Computed values

Within transition-state theory on r2SCAN+rVV10 (no better than guessing on published processes), the initial uptake of dicarbonyl(methylcyclopentadienyl)(nitrosyl)molybdenum after the inhibitor acetylacetone (enol) (100 Pa; a layer with a one-molecule gap in each cell wherever it stays) on clean Mo(110) surface versus an a-SiO₂ surface with 4.1 OH groups per nm² (precursor supplied at 10 Pa) (remark: this method missed its lab check on sticking probabilities; first steps on ideal surfaces, not a film's selectivity; one patch of a glass that a learned potential made; the slab has a lower form; this approach missed its lab check on selectivity; uptake on Mo(110) may be too high) is found to have a log10 of the uptake rate ratio of Mo(110) to SiO₂ at 150 °C of 13.4, a log10 of the uptake rate ratio of Mo(110) to SiO₂ at 250 °C of 11.8 and a log10 of the uptake rate ratio of Mo(110) to SiO₂ at 350 °C of 10.7.